Calculated properties

r²SCAN predicts that half-Heusler PbPtZr has a k²_max (thickness-shear mode) of 0.3 %, a maximum effective transverse piezoelectric coefficient e31,f of 0.20 C m⁻² and a largest ratio of the squared effective piezoelectric coefficient e31,f to the absolute permittivity of 0.2 GPa.